Within PBEsol, ordered Cd0.2Zn0.8O in R3m, rhombohedral is found to have a lowest zone-center optical phonon frequency (negative if imaginary) of 36.98 cm^-1, a directionally averaged lattice thermal conductivity κL at 300 K of 11.88 W/m-K, a 300 K lattice thermal conductivity (LTC) transverse to the c axis of 14.96 W/m-K and a κl,avg (300 K, no isotope scattering) of 12.64 W/m-K.
RhMo in P-6m2, hexagonal was studied in HSE06, where its lowest zone-center optical phonon frequency (negative if imaginary) equals 158.0 cm^-1.
AlAgZr2 in P4/mmm, tetragonal was studied in r²SCAN+rVV10, where its E_form equals -0.29 eV/atom.
ordered Cd0.5Zn0.5Te in Pmn21, orthorhombic was studied in HSE03, where its theoretical VBM–CBM gap equals 1.57 eV.
Within HSE06, Zr2BiSb in R3m (-0.75% uniaxial strain along [0001]) is found to have a mean density of states in a window of roughly ±0.2 eV centred on EF of 0.188 states/eV per atom, a mean magnitude of the group velocity on the Fermi surface of 3.184 10⁵ m/s, an E_strained − E_unstrained of 0.347 meV per atom and a stress along the uniaxial loading direction (positive for tension) of -0.570 GPa.
Within HSE06, RbCO3 in R-3c, rhombohedral (-3.6% equibiaxial strain in (11-20)) (remark: doubtful: the average over energy may be far from the value at the Fermi level itself, and can even change the other way) is found to have a mean density of states in a window of roughly ±0.2 eV centred on EF of 1.076 states/eV per atom.
Within PBEsol, CdGaAlSTeSe2 in P1 is found to have a B0 of 35 GPa.
Lu2RuP in Amm2 (on the lattice of La2RuP) was studied in PBEsol, where its mean density of states in a window of roughly ±0.2 eV centred on EF equals 0.603 states/eV per atom, its mean magnitude of the group velocity on the Fermi surface equals 3.318 10⁵ m/s, its ħω_p (directional average) equals 2.962 eV and its orientation-averaged ρλ product equals 22.31 10⁻¹⁶ Ω m².
Within LDA, MnV2Ta in Immm, orthorhombic is found to have a mean density of states in a window of roughly ±0.2 eV centred on EF of 0.692 states/eV per atom and a mean magnitude of the group velocity on the Fermi surface of 4.268 10⁵ m/s.
Within vdW-DF3-opt1, AgCd3Ba2Ge4 in C222, orthorhombic is found to have an atomic volume of 23.8 Å³ per atom.
Within PBEsol, Nb3TaC2N2 in P3m1, trigonal is found to have an electron-phonon resistivity at 300 K of 25.1 uOhm cm.
BaAgAuSe2 in Cmme was studied in optPBE-vdW, where its atomic volume equals 26.3 Å³ per atom.